HSE06 hybrid DFT gives Zn5NiS5 (zinc nickel sulfide) (No. 82) a cell volume per atom of 18.3 Å3/atom. r2SCAN meta-GGA predicts that Y2NF (R-3m) has a ρ_calc of 5.19 g/cm³, a cohesive energy of 5.78 eV atom⁻¹ and a DOS at the Fermi level of 0.22 per eV per atom. r2SCAN+rVV10 predicts that HfNi12In2Ga13 (I-4m2) has a net magnetic moment μ of 0.00 μ_B/atom. G0W0 with spin-orbit coupling predicts that GaAl2Se3 (gallium aluminum selenide) (No. 165) has a computed bandgap of 2.60 eV. the study of a defect in DD-RSH-CAM (with r2SCAN+rVV10's lattice and size correction) gives the H interstitial (H_i) in As2Te3 (No. 14) a donor ionisation energy EC − ED calculated with DD-RSH-CAM of 0.64 eV, a DD-RSH-CAM acceptor transition level of the defect relative to the valence band maximum of 0.43 eV, a deepest defect level from the nearest band edge (DD-RSH-CAM) of 0.43 eV and a DD-RSH-CAM defect formation energy of the +1 hydrogen interstitial at the valence band edge (relative to gaseous H2) of 1.07 eV. r2SCAN, against HSE06's band edges predicts that substitutional P on the S site (P_S) in Li4Zn3S5 (lithium zinc sulfide) (No. 119) has a donor ionization energy of 2.92 eV, a distance of the deepest charge transition level from the closer band edge of 1.03 eV, an acceptor CTL w.r.t. VBM of 1.03 eV and a classical capture barrier height in the configuration coordinate diagram of 3.02 eV. HSE06 hybrid DFT predicts that MgZnO2 (magnesium zinc oxide) (No. 74) has a cell volume per atom of 9.5 Å3/atom. r2SCAN meta-GGA gives NaGaTe2 (I4/mcm) a cell volume per atom of 29.1 Å3/atom. r2SCAN meta-GGA predicts that Ca2As2O7 (P41212) has a computed minimum direct band gap of 4.40 eV. HSE06 hybrid DFT predicts that K2MgHg2S4 (potassium magnesium mercury sulfide) (No. 72) has a computed bandgap of 3.12 eV. r2SCAN+DMFT at 600 K with a fixed double counting, paramagnetic predicts that MnAs (manganese arsenide) (No. 225) (double counting: fixed, kelvin: 600) has a charge gap of the paramagnetic DMFT solution of 0.0 eV, a largest dynamically screened local magnetic moment along a single axis in the paramagnetic phase (DMFT) of 3.59 Bohr magnetons and a largest unscreened (instantaneous) local moment along one axis within DMFT of 3.75 Bohr magnetons. Experimentally, MnAs (P63/mmc) has a band gap of 0 eV (metallic, no gap). r2SCAN meta-GGA gives InAlO3 (P63/mmc) a ρ_calc of 5.80 g/cm³ and a cohesive energy of 5.42 eV atom⁻¹.